* AgTaO3 (Pm-3m), on the lattice of KTaO3: LDA (VWN) reciprocal of the direction-averaged inverse hole effective mass 1.598 m₀